Computed values

We ran HSE06 on C on Ga's site next to F on N's site in wurtzite GaN (space group P63mc) and found that its net spin moment (charge +3) is 0 μB, its net spin moment (charge +2) is 1 μB and its net spin moment (charge 0) is 1 μB.